First-principles data

In the lab, HgI (I4/mmm) shows a density of 7.7 g/cm³ (tetragonal, 298 K). r2SCAN+D4 gives HgI (I4/mmm) a density of 7.50 g/cm³ and an energy above competing phases of -41 meV/atom.
r2SCAN+rVV10 predicts that TlPbCl3 (Cmcm) has a density of 5.74 g/cm³, an energy above competing phases of 32 meV/atom and a cohesive energy of 3.22 eV/atom.
r2SCAN+rVV10 gives KCuSe (P6_3/mmc) a density of 4.27 g/cm³, an energy above competing phases of 11 meV/atom and a cohesive energy of 3.39 eV/atom.
r2SCAN+rVV10 predicts that NaYCl4 (P-1) has a density of 2.88 g/cm³, an energy above competing phases of -4 meV/atom and a cohesive energy of 4.31 eV/atom.
r2SCAN+rVV10 gives Ca5As3H (P63/mcm) a density of 3.49 g/cm³, an energy above competing phases of -31 meV/atom and a cohesive energy of 3.82 eV/atom.
r2SCAN+rVV10 gives InAlCl4 (Pnma) a density of 2.78 g/cm³, an energy above competing phases of -34 meV/atom and a cohesive energy of 3.55 eV/atom.
PBE predicts that Mo2SF (P-6m2) has a density of 6.90 g/cm³, an energy above competing phases of 467 meV/atom, a cohesive energy of 4.82 eV/atom and a states at Fermi level of 0.95 per eV per atom.
r²SCAN predicts that LiNiCdIn (F-43m) has a density of 7.71 g/cm³, an energy above competing phases of 26 meV/atom, a cohesive energy of 2.64 eV/atom and a states at Fermi level of 0.35 per eV per atom.
BEEF-vdW predicts that ThNiP (I41md) has a density of 9.60 g/cm³ and a states at Fermi level of 0.61 per eV per atom.
r²SCAN predicts that LuOs2Ge2 (I4/mmm) has a density of 13.38 g/cm³, a cohesive energy of 6.03 eV/atom and a states at Fermi level of 0.56 per eV per atom.
r2SCAN+U predicts that Cs7V2F11 (I4/mmm) has a density of 4.77 g/cm³ and an energy above competing phases of 1 meV/atom.
vdW-DF-cx predicts that NaCaBiI6 (P312) has a density of 4.66 g/cm³.
r2SCAN+rVV10 gives Cs2SrHgBr6 (Fm-3m) a density of 4.57 g/cm³, an energy above competing phases of 44 meV/atom and a cohesive energy of 3.01 eV/atom.
r²SCAN predicts that Hf9Re4As (P6_3/mmc) has a density of 14.61 g/cm³, an energy above competing phases of -36 meV/atom, a cohesive energy of 6.91 eV/atom and a states at Fermi level of 0.64 per eV per atom.
As measured, Bi2O3 (P21/c) has a cohesive energy of 1735.6 kJ/mol (298 K, standard enthalpy of atomisation). As measured, Bi2O3 (bismite, P21/c) has a density of 9 g/cm³. PBE gives Bi2O3 (P42/nmc) a density of 8.60 g/cm³, an energy above competing phases of 26 meV/atom and a cohesive energy of 4.05 eV/atom.
r²SCAN gives Cs2CuO2 (Ibam) a density of 5.18 g/cm³, an energy above competing phases of 135 meV/atom and a cohesive energy of 3.22 eV/atom.